* SnSe2 (Ibam): PBE+D3(BJ) hole mass (harmonic mean over directions) 0.472 m_e
* Pd3Nb2Se8 (Pbam), -1% biaxial strain in the (001) plane: PBEsol (remark: doubtful) hole mass (harmonic mean over directions) 0.758 m_e
* rhombohedral KNbO3 (R3m), +2% biaxial strain in the (0001) plane, other dimensions held: PBEsol (remark: doubtful) hole mass (harmonic mean over directions) 1.605 m_e
* ScGaAlN3 (I4mm, No. 107), cell parameters taken from ScInAlN3: mBJ hole mass (harmonic mean over directions) 0.419 m_e
* Mg2GeO4 (P-3m1, No. 164): r²SCAN hole mass (harmonic mean over directions) 8.619 m_e, shear modulus (Hill average) 68.44 GPa, Young's modulus (Hill average) 172.4 GPa, elastic constant C11 182.3 GPa, elastic constant C12 75.45 GPa [experimental value: Mg2GeO4 (spinel, Fd-3m): shear modulus = 110 GPa (single crystal, 298 K)]
* LaBiAl2O6 (P4/nbm, No. 125): LAK hole mass (harmonic mean over directions) 1.085 m_e
* B6N5P (Cm), -1% biaxial strain in the (010) plane: r²SCAN+D3(BJ)-ATM hole mass (harmonic mean over directions) 0.336 m_e, energy relative to the unstrained cell 3.716 meV/atom, mean in-plane stress, positive in tension -8.951 GPa
* InGa4AlN6 (P3m1): PBEsol hole mass (harmonic mean over directions) 0.579 m_e